F⁻-assisted aqueous-phase H2O2 oxidation of Si-H in SiH3-H, stepwise oxidation by 1 molar preassociated etchant with 3 added explicit waters; r²SCAN-D4/SMD//B3LYP-D4 (remark: this method missed its lab check); Gibbs energy of activation at 25 °C taken as the largest increase from the reactants or any preceding minimum 77.2 kJ/mol; log10 of the per-bond transition state theory rate in s⁻¹ at 25 °C with 1 M preformed etchant complex -0.7
gaseous AlMe3(C2H4), name: (ethylene)trimethylaluminium; G0W0@ωB97X-D3(BJ)//ωB97X-D3(BJ) (remark: not checked against measurements); IE of occupied level 2, numbered from the top with degenerate levels merged 10.9 eV; IE of occupied level 3, numbered from the top with degenerate levels merged 13.2 eV; IE of occupied level 4, numbered from the top with degenerate levels merged 13.3 eV; IE of occupied level 5, numbered from the top with degenerate levels merged 13.5 eV; IE of occupied level 6, numbered from the top with degenerate levels merged 13.6 eV; IE of occupied level 7, numbered from the top with degenerate levels merged 14.0 eV
monoclinic hafnium oxide [No. 14], Cu interstitial next to Sc at the Hf position (Cu_i–Sc_Hf), charge 0, atom: O with 1 Cu at 2.05 Å, 3 Hf at 2.18 to 2.28 Å and 1 Sc at 2.28 Å, 2.0 Å from the defect; PBEsol ΔSCF on r²SCAN geometries (remark: such values missed their lab check); ΔE_B(O 1s) relative to the same site in the perfect lattice 0.09 eV; O 1s binding energy minus its site-averaged value in the defect-free lattice 0.33 eV
a rearranged form of fluorinated α-Al2O3(1-102), with terminal F and bridging F, after replacing 2.5 O per nm² by 2 F each, 1.22 nm² cell; r²SCAN+rVV10 (remark: a rebuilt layer, which a real surface needn't reach); E_v of the slab's upper half relative to E_vac -9.19 eV; lowest unoccupied state in the upper half of the slab, referenced to the vacuum level -2.76 eV
clean Cu(111), surface Cu atom (bonded to 9 Cu, and to Cl of the adsorbate; level with the adsorbate-free surface's top heavy atom; one of 2 alike) beside intact adsorbed SiCl3, θ = 1.14 nm⁻²; RPBE ΔSCF on r²SCAN+rVV10 geometries (remark: its lab check passed, but had no case like this); BE(Cu 2p3/2) relative to the Fermi edge with single-line experimental calibration 932.60 eV; Cu 2p3/2 binding energy shift relative to the substrate peak -0.21 eV
α-cristobalite SiO2(101) with a surface NH2 density of 4.9 nm⁻², etch step (*O)2Si(OH)2 + H2O(g) + H2O(g) → (*O)Si(OH)3 + *OH + H2O(g) (H2O breaking the Si-O back bond, with a second H2O as the proton's relay; once the site has reacted with 1 H2O), in-plane cell area of 1.63 nm²; r²SCAN+rVV10 (remark: not checked against measurements; the surface is metastable, as it has a lower form); simultaneous adsorption energy of both reactant molecules (below zero when bound) -1.21 eV; reaction energy from separated reactants to separated products 0.06 eV; reaction energy ΔE at the most favourable site found (isolated reactants to isolated products) -0.31 eV; reaction energy from separated reactants to adsorbed products -0.71 eV
wurtzite aluminum nitride [No. 186], Zn at the Al position (Zn_Al), charge 0, spin 1/2, about C3v symmetry, nucleus: Al with 4 N at 1.89 to 1.90 Å, 4.91 Å from the atom with the most spin, mean of 3 alike; HSE06 (remark: the isotropic part lacks core polarization); smallest-magnitude principal component of A(²⁷Al) -0.10 MHz; intermediate-magnitude principal component of A(²⁷Al) -0.28 MHz; aluminum-27 A-tensor principal value with the largest magnitude 2.88 MHz
magnesium- and tungsten-codoped wurtzite AlN, with 37.5% and 12.5% of cation sites occupied, respectively, σ = 0, Al24Mg18W6N48 SQS (one configuration), homogeneous P reversal, wurtzite → h-BN-like → inverted wurtzite; PBEsol (remark: not checked against measurements; an electronic state is unsure; a structure wasn't relaxed in its final electronic state; a structure has almost no gap, so the k-mesh may be too coarse; sensitive to the k-mesh or electronic state); ΔE_sw (switching barrier) 29.1 meV per formula unit; E_reversed − E_initial (dopants fixed in place) 26.9 meV per formula unit
magnesium- and silicon-codoped wurtzite AlN, with 16.7% and 16.7% of cation sites occupied, respectively, ε = 0% (biaxial), (0001) film, Al32Mg8Si8N48 SQS supercell, collective wurtzite-to-wurtzite inversion via the layered-hexagonal geometry; r²SCAN+rVV10; average anion displacement during polarization switching, measured against the cations 1.176 Å; anion effective charge Z_eff averaged over its displacement -2.99 e
amorphous In-Zn oxide (In:Zn = 2:1), O atom (bonded to 2 In and 2 Zn; to 1 In and 2 Zn without the defect; 2.88 Å from the defect) at interstitial H (charge -1; as H on metal; nearest metals Zn at 1.6 Å, Zn at 2.4 Å, In at 2.7 Å, In at 3.3 Å and In at 3.4 Å); HSE06 on r²SCAN geometries (remark: such values missed their lab check; a learned potential made the glass; usually not the lowest form at this charge); oxygen-17 quadrupolar coupling C_Q 0.95 MHz
clean Rh(111), band of the C-C stretch of CH bonded to two C and Rh (mixed with the skeletal bend at Rh bonded to two C and 9 Rh; the lower in wavenumber of 2 such; one mode per cell) at the reacting site before the step C5H5* + H* → CpH (earlier: CpH dissociates at a bond to H), simulation cell of 1.0 nm²; PBEsol (remark: such values missed their lab check in r2SCAN+rVV10); harmonic frequency 981 cm-1
Ga3AlP4 [No. 215], La at the Al position (La_Al), ordered alloy; r²SCAN with HSE06 band edges + a polaron self-interaction correction (remark: less sure for a partly filled d or f shell; may be too deep); E(+/0) - E_VBM 0.20 eV; E_CBM - E(+/0) 2.09 eV
AlCl2 on the (111) surface of iridium precovered with 4.8 AlCl species per nm², A = 1.03 nm²; r²SCAN+rVV10//rev-vdW-DF2 (remark: the same calculation in rev-vdW-DF2 missed its lab check on clean surfaces); ΔE_f (vs. Al(s), HCl(g), H2(g)) -4.57 eV; adsorption energy relative to that on the clean surface (positive = destabilized) -0.03 eV
am-InGaZnO4, Ga atom (bonded to 5 O; 3.47 Å from the defect) at interstitial H (charge -1; as H on metal; nearest metals Zn at 1.6 Å, In at 1.9 Å, Zn at 2.5 Å, Ga at 3.5 Å and Ga at 3.5 Å); r²SCAN (remark: not checked against measurements; a learned potential made the glass; usually not the lowest form at this charge; without the cell's charged background, about 0.2 eV higher per unit of positive charge; with the core hole its sign may differ); Ga 1s binding energy shift without final-state effects, relative to the Ga average in the defect-free film -0.31 eV; initial-state Ga 1s core-level binding energy shift relative to the same atom in the defect-free structure -0.43 eV
clean Ge(001)-(2×1) apart from the reaction site, reaction SnH2* → SnH* + H* (decomposition of an adsorbed fragment; the group's H moves to a surface Ge atom that is bonded to its site) bridging neighbouring atoms of two dimers in one row (Ge and Ge), surface supercell of 2.56 nm²; rev-vdW-DF2//r²SCAN+rVV10 (remark: not checked against measurements; a state with two lone dangling bonds may have a lower, spin-polarized form; the surface rearranged as it relaxed); reaction energy -0.81 eV
amorphous Ga-Zn oxide (Ga:Zn = 1:2), Zn atom (bonded to 4 O; 3.90 Å from the defect) at an O vacancy holding one H (charge +1; as H on metal; the missing O was bonded to 1 Ga and 3 Zn; nearest metals Zn at 1.7 Å, Zn at 2.3 Å, Zn at 2.5 Å, Zn at 2.6 Å and Ga at 3.3 Å); LAK on r²SCAN geometries (remark: such values missed their lab check; a learned potential made the glass; includes a lasting rearrangement of the glass); nuclear quadrupole coupling constant C_Q of ⁶⁷Zn -37.8 MHz